{"formula": "Ge2 Hf2 Mo1", "sg": "P4/mbm", "xc": "r²SCAN", "density ρ [g cm⁻³]": 11.45, "cohesive energy (E_coh) [eV per atom]": 5.89, "electronic DOS g(E_F) [per eV per atom]": 0.27}
{"formula": "Li3Mn4O8", "sg": "P2", "xc": "r2SCAN+U", "density ρ [g cm⁻³]": 4.34, "formation energy with respect to competing phases [meV/atom]": 86, "electronic DOS g(E_F) [per eV per atom]": 0.13}
{"formula": "MnFeCoGe", "sg": "F-43m", "xc": "PBE", "density ρ [g cm⁻³]": 8.67, "formation energy with respect to competing phases [meV/atom]": 11, "cohesive energy (E_coh) [eV per atom]": 4.55, "electronic DOS g(E_F) [per eV per atom]": 0.56}
{"formula": "As1 Cu1 Mg1", "sg": "P4mm", "xc": "r²SCAN", "density ρ [g cm⁻³]": 5.22, "formation energy with respect to competing phases [meV/atom]": 107, "cohesive energy (E_coh) [eV per atom]": 3.17, "electronic DOS g(E_F) [per eV per atom]": 0.38}
{"formula": "P1 W4", "sg": "P-4m2", "xc": "r²SCAN", "density ρ [g cm⁻³]": 16.58, "formation energy with respect to competing phases [meV/atom]": 74, "cohesive energy (E_coh) [eV per atom]": 7.15, "electronic DOS g(E_F) [per eV per atom]": 0.49}
{"formula": "B4 H16 Pa1", "sg": "I-42m", "xc": "r²SCAN", "density ρ [g cm⁻³]": 3.25, "formation energy with respect to competing phases [meV/atom]": 36, "cohesive energy (E_coh) [eV per atom]": 3.43, "electronic DOS g(E_F) [per eV per atom]": 0.35, "experiment": "B4 H16 Pa1 (phase not stated): density 2.63 g/cm³"}
{"formula": "Heusler MgNi2In", "sg": "Fm-3m", "xc": "r²SCAN", "density ρ [g cm⁻³]": 7.44, "formation energy with respect to competing phases [meV/atom]": 15, "cohesive energy (E_coh) [eV per atom]": 3.54, "electronic DOS g(E_F) [per eV per atom]": 0.57}
{"formula": "Ba2 Co2 O5", "sg": "I4/mmm", "xc": "r2SCAN+U", "density ρ [g cm⁻³]": 6.12}
{"formula": "Gd1 H6 Mn2", "sg": "F-43m", "xc": "r²SCAN", "density ρ [g cm⁻³]": 6.04, "formation energy with respect to competing phases [meV/atom]": -32, "cohesive energy (E_coh) [eV per atom]": 3.08}
{"formula": "FeZrBr6", "sg": "C2/c", "xc": "r2SCAN+U", "density ρ [g cm⁻³]": 4.10, "formation energy with respect to competing phases [meV/atom]": -1}
{"formula": "As1 V9", "sg": "R-3m", "xc": "PBEsol", "density ρ [g cm⁻³]": 6.85, "electronic DOS g(E_F) [per eV per atom]": 1.18}
{"formula": "Pt3 Sc1 Y2", "sg": "Immm", "xc": "r²SCAN", "density ρ [g cm⁻³]": 10.91, "cohesive energy (E_coh) [eV per atom]": 6.22, "electronic DOS g(E_F) [per eV per atom]": 0.574}
{"formula": "Bi8 Mn7", "sg": "P-3m1", "xc": "r2SCAN+rVV10", "density ρ [g cm⁻³]": 9.29, "formation energy with respect to competing phases [meV/atom]": 26, "cohesive energy (E_coh) [eV per atom]": 2.99, "electronic DOS g(E_F) [per eV per atom]": 0.33}
{"formula": "ScZrPt2", "sg": "Amm2", "xc": "r²SCAN", "density ρ [g cm⁻³]": 11.60, "formation energy with respect to competing phases [meV/atom]": 21, "cohesive energy (E_coh) [eV per atom]": 6.51, "electronic DOS g(E_F) [per eV per atom]": 0.59}
{"formula": "Al1 Hf1 Mn1", "sg": "Amm2", "xc": "r²SCAN", "density ρ [g cm⁻³]": 8.69, "formation energy with respect to competing phases [meV/atom]": 2, "cohesive energy (E_coh) [eV per atom]": 4.78, "electronic DOS g(E_F) [per eV per atom]": 0.61}
{"formula": "Co1 H4 Lu1", "sg": "Cmcm", "xc": "r²SCAN", "density ρ [g cm⁻³]": 8.09, "formation energy with respect to competing phases [meV/atom]": 47, "cohesive energy (E_coh) [eV per atom]": 3.48}